Calculated properties

Q: What does rev-vdW-DF2//r²SCAN+rVV10 give for the removal of one surface atom as InF3(g) on fluorinated bixbyite In2O3(111) with 3.4 μ-F per nm², after each of 3.4 O per nm² was exchanged for 2 F (A = 1.78 nm² per surface cell) (remark: not checked against measurements; a rebuilt layer, which a real surface needn't reach; an upper bound)?
A: The energy cost of removal at the easiest site found, with any ligands abstracted from the surface is 4.28 eV.

Task: estimate the PBE0-D3(BJ)//ωB97X-D3(BJ) result for the gas-phase dissociative ionization e⁻ + InMe3(C2H4) → InMe3 + C2H4⁺ + 2 e⁻ (remark: not checked against measurements).
Answer: minimum energy thermochemically required for the reaction at 0 K 10.48 eV

Task: estimate the HSE06 result for an O vacancy near the interface of amorphous HfO2 on amorphous InGaZn4O7 (6.6 Å into the amorphous InGaZn4O7 from interface 2, at a site bonded to 1 Ga + 1 In + 2 Zn) (remark: one site in one model; one charge is only metastable; the glass itself may hold the carrier; a lower structure may be missing; this method missed its lab check).
Answer: E_t − E_v (+2/+1), a-InGaZn4O7 3.14 eV, thermodynamic transition level (+2/+1), energy below the conduction band minimum of amorphous InGaZn4O7 -0.67 eV, E_t − E_v (+2/+1), a-HfO2 3.18 eV, thermodynamic transition level (+2/+1), energy below the conduction band minimum of amorphous HfO2 2.38 eV, E_t − E_v (+2/0), a-InGaZn4O7 2.56 eV and thermodynamic transition level (+2/0), energy below the conduction band minimum of amorphous InGaZn4O7 -0.08 eV

Task: estimate the HSE06 ΔSCF on r²SCAN geometries result for P on C's site next to interstitial H in 4H-SiC (P63mc) (4H polytype, charge 0, on the C site with 4 Si at 1.89 Å, atom: Si with 1 H at 1.54 Å, 3 C at 1.87 to 1.88 Å and 1 P at 2.23 Å, 1.5 Å from the defect) (remark: such values missed their lab check; the frozen core may make Si's shifts 10 to 20% too large).
Answer: Si 2p binding energy shift with respect to the corresponding site in the pristine bulk -0.51 eV and Si 2p core-level binding energy shift relative to the average over Si sites in the perfect crystal -0.49 eV

Task: estimate the r2SCAN result for a peroxo species hosting self-trapped holes (charge state +2) in amorphous InGaZnO4 from a 3 K/ps quench (localized within a few Å of an O site at the valence band maximum, originally coordinated by one Zn (1.86 Å) and two In (2.03, 2.10 Å)) (remark: a learned potential made the glass; not checked against measurements, and a related check on crystals missed; one site in one model).
Answer: E_CBM - E(0/2+) 1.24 eV and E(0/2+) - E_VBM 0.20 eV

Task: estimate the r2SCAN result for In2O3 (cubic, Ia-3) with 4.17% F occupancy of the O sublattice (1.9×10²¹ cm⁻³) (periodically repeated neutral dopants, lattice constants fixed at the undoped r2SCAN values, no SOC) (remark: the same calculation in HSE06 missed its lab check).
Answer: theoretical energy gap change due to doping, between the band edges of host character -0.086 eV

Task: estimate the r2SCAN result for B on O's site in MgAl2O4 spinel (Fd-3m) (remark: this charge state isn't settled).
Answer: nearest-neighbor B-Al distance (charge state -2) 1.99 Å, displacement of B from the lattice site in charge state -2 0.16 Å, nearest-neighbor B-Al distance (charge state -3) 1.97 Å and displacement of B from the lattice site in charge state -3 0.24 Å

Task: estimate the r²SCAN+rVV10//rev-vdW-DF2 result for the reaction Ni(acac)* + O* → Ni* + CH3C(O)2CHC(CH3)O* on Ni(111) (acac: acetylacetonate) (remark: the same calculation in rev-vdW-DF2 missed its lab check; only an estimate, as no saddle converged).
Answer: E_act vs. separately adsorbed reactants 1.74 eV

Task: estimate the r²SCAN-D4//ωB97X-D3(BJ) result for the gas-phase dissociative ionization e⁻ + MoOCl(OiPr) → MoO(OiPr)⁺ + Cl + 2 e⁻ (remark: not checked against measurements).
Answer: minimum energy thermochemically required for the reaction at 0 K 11.93 eV

Q: What does transition-state theory on ωB97M-V//r²SCAN+rVV10 with a CCSD(T) cluster correction give for the etch step (*O)2SiF2 + CF2(g) → (*O)SiF2-CF2-*O (CF2 inserting into the Si-O back bond; once the site has reacted with 1 HF) on α-cristobalite SiO2(101) with a single-silanol density of 4.9 × 10^14 cm⁻² (A = 1.63 nm² per surface cell) (remark: r2SCAN+rVV10 missed its lab check on barriers)?
A: The log10 of the gas-surface reaction rate per open site in s⁻¹ at 1 Torr and 25 °C, gas phase as the initial state is -10.2, the log10 of the gas-surface reaction rate per open site in s⁻¹ at 1 Torr and 250 °C, gas phase as the initial state is -5.5, the log10 of the gas-surface reaction rate per open site in s⁻¹ at 1 Torr and 600 °C, gas phase as the initial state is -2.8, the log10 of the first-order rate constant in s⁻¹ for reaction of the adsorbed reactant at 25 °C is -4.4, the log10 of the first-order rate constant in s⁻¹ for reaction of the adsorbed reactant at 250 °C is 2.2 and the log10 of the first-order rate constant in s⁻¹ for reaction of the adsorbed reactant at 600 °C is 5.7.

Task: estimate the rev-vdW-DF2//r²SCAN+rVV10 result for the reaction GeH4(g) → GeH3* + H* (dissociative adsorption; GeH3 goes to the P atom and H to the Si atom) at the two atoms of one dimer (bare Si and bare P) on clean Si(001)-2x1 (lateral cell area of 2.36 nm²) (remark: not checked against measurements).
Answer: adsorption energy before reaction, E(adsorbed) − E(separated) -0.20 eV and reaction energy relative to the separated reactants -1.53 eV

Task: estimate the r²SCAN+rVV10//rev-vdW-DF2 result for the reaction Hacac* → acac* + H* on Si-terminated IrSi(011) (axes b < a < c) (Hacac: acetylacetone (enol), acac: acetylacetonate) (remark: the same calculation in rev-vdW-DF2 missed its lab check).
Answer: activation barrier relative to the adsorbed reactant 0.21 eV and saddle-point energy with respect to the gaseous reactant -1.93 eV

Q: What does rev-vdW-DF2 give for MoF6 adsorbed on bare RuO2(110) (coverage 0.85 per nm², intact) (remark: at best metastable, as a reacted form is lower in r2SCAN+rVV10)?
A: The shortest adsorbate–surface F–Ru distance is 2.11 Å.

Task: estimate the LC-ωPBE-D3(BJ)/SMD//B3LYP-D4 result for the aqueous cleavage of the Zn-O bond of Zn(OH)(H2O)2-OZn(OH)(H2O)2 (a cluster model of an oxide of In, Ga, Zn or Sn, such as IGZO or ITO) by NH2OH (by its O) (3 further explicit waters, etchant at 1 mol/L, a path on which the metal first binds the new group) (remark: this method missed its lab check; includes the metal's uptake of water; the metal may hold too few waters; forms with a further bridge, which can be much lower, were left out).
Answer: free energy of the pre-reaction complex with respect to the isolated reactants at 25 °C -7.7 kJ/mol, free energy of the Zn–O bond-forming transition state TS1 relative to the isolated reactants at 25 °C 14.8 kJ/mol, Gibbs free energy of the intermediate (bond intact, new non-water ligand on the metal) relative to the separated reactants at 25 °C -12.2 kJ/mol, free energy of the second transition state (Zn–O bond breaking) relative to the isolated reactants at 25 °C 34.0 kJ/mol and Gibbs free energy change from the separated reactants to the product complex at 25 °C 11.1 kJ/mol

Task: estimate the LC-ωPBE-D3(BJ)/SMD//B3LYP-D4 with no outer waters result for the aqueous conversion of [Hf(HO2)(O2)(OH)3(H2O)]²⁻ (distorted pentagonal bipyramidal, singlet, ligand bound by 3 O, protonated at O) to [Hf(HO2)(O2)(OH)3]²⁻ (trigonal prismatic, singlet, ligand bound by 3 O, protonated at O) (balanced by liquid water; ligand, in any protonation state: peroxide) (remark: not checked against measurements).
Answer: standard-state Gibbs free energy change (25 °C) -9.1 kJ/mol

Q: What does transition-state theory on HSE06-D3(BJ)//r²SCAN+rVV10 give for the reaction N-H* + Mo(NtBu)2(NMe2)2 → N-Mo(NtBu)2(NMe2)* + HNMe2 (Mo(NtBu)2(NMe2)2 = bis(tert-butylimido)bis(dimethylamido)molybdenum) at a full inhibitor layer of acetic acid (bound by AcOH + NH2* → C2H3O2* + NH3; 4.3 per nm²) on a-Si3N4 slab terminated by NH2 (4.3 nm⁻²) and NH (4.3 nm⁻²) (10 Pa gas pressure, 1.16 nm² cell) (remark: not checked against measurements; an unconfirmed saddle; crowded by its periodic images; its edge-sharing tetrahedra may be unusually reactive; one patch of a glass that a learned potential made; the slab has a lower form; with estimated vibrations)?
A: The log10 of the site-normalized net reaction rate in s⁻¹ at 150 °C, with competing channels neglected is -22.4, the log10 of the site-normalized net reaction rate in s⁻¹ at 250 °C, with competing channels neglected is -19.2 and the log10 of the site-normalized net reaction rate in s⁻¹ at 350 °C, with competing channels neglected is -16.9.

Task: estimate the LAK on r²SCAN geometries result for an In atom (bonded to 5 O at 1.98 to 2.29 Å) in a-In–Ga–Zn–O with cation ratio In:Ga:Zn = 2:2:1 (quenched, defect-free, sample ID 7) (remark: such values missed their lab check, which had only other elements; a learned potential made the glass).
Answer: ¹¹⁵In quadrupole coupling C_Q (eQV_zz/h) -228 MHz

Q: What does scalar-relativistic r²SCAN give for an isolated pair of neutral Al and Zr atoms (lowest electronic state found, the interaction energy over the bare nuclei's repulsion) (remark: not checked against measurements; r2SCAN's free Zr atom has a configuration that isn't the lowest in CCSD(T))?
A: The screening function χ at an internuclear separation of 1.5 Å is 0.00267, the screening function χ at an internuclear separation of 1.6 Å is 0.00186, the screening function χ at an internuclear separation of 1.8 Å is 0.000788, the screening function χ at an internuclear separation of 2 Å is 0.000176, the screening function χ at an internuclear separation of 2.2 Å is -0.000307 and the screening function χ at an internuclear separation of 2.4 Å is -0.000588.

Q: What does PBEsol ΔSCF on r²SCAN+rVV10 geometries give for a surface N atom (bonded to 3 Ta, and to Hf of the adsorbate; level with the adsorbate-free surface's top heavy atom) beside the adsorbed product of the step N-H* + HfCl4 → N-HfCl3* + HCl on θ-TaN(0001), with a full layer of NH in the places of the next N (surface coverage 1.12 nm⁻²) (remark: its lab check passed, but had no case like this; an idealized termination; the slab is probably too thin, so it may be 0.4 eV off; the product may have lower forms)?
A: The N 1s BE (vs. E_F, one-point calibration to experiment) is 396.05 eV and the N 1s core-level shift with respect to the substrate line is -2.17 eV.

Q: What does HISS give for the P(O) defect in alpha-aluminium oxide (R-3c) (total magnetic moment 0 μB for q = +5 and 1 μB for q = +4) (remark: it has rearranged away from the named sites; an unsure charge correction; such values missed their lab check)?
A: The full width at half maximum of the emission band at 0 K for electron capture at charge +5 is 0.72 eV and the emission linewidth at 0 K for hole capture by the +4 charge state is 0.77 eV.

Q: What does rev-vdW-DF2//r²SCAN+rVV10 give for the reaction 1/2 O2(g) → O(surface) on O-covered RuAl(110) at a coverage of 1.0 O atoms/nm², starting from the clean surface (A = 1.00 nm² per surface cell) (remark: r2SCAN+rVV10 missed its lab check; r2SCAN+rVV10's magnetism here may be an artefact)?
A: The cumulative average reaction energy up to this coverage, starting from zero is -3.15 eV.

Q: What does scalar-relativistic MP2 give for an isolated pair of neutral Mn and Tc atoms (lowest electronic state found, relative to the separate atoms) (remark: not checked against measurements)?
A: The two-body interaction energy at 0.7 Å separation is 527.9 eV, the two-body interaction energy at 0.8 Å separation is 290.9 eV, the two-body interaction energy at 0.9 Å separation is 165.1 eV, the two-body interaction energy at 1 Å separation is 94.71 eV, the two-body interaction energy at 1.1 Å separation is 53.02 eV and the two-body interaction energy at 1.2 Å separation is 27.23 eV.

Q: What does ωB97M-V//ωB97X-D3(BJ) give for the dissociation of InCl2Br⁻ into InClBr⁻ and Cl in the gas phase (remark: not checked against measurements)?
A: The ΔE_diss(0 K) is 2.80 eV.

Q: What does RPBE//rev-vdW-DF2 give for Hf(CH3)2Cp adsorbed on Si-terminated HfSi(210) (axes b < c < a) (remark: the same calculation in rev-vdW-DF2 missed its lab check)?
A: The E_form (ref. Hf(s), CH4(g), H2(g)) is 6.35 eV.